DFT results

substitutional Cu on Al sites at the Σ5 (310)[001] STGB in L1₂ Al3Sc, segregant areal density 0.95 nm^-2 | DFT-PBEsol (remark: not checked against measurements) | segregation energy from the same sort of site in bulk Al3Sc (negative if bound) (most stable site) -0.65 eV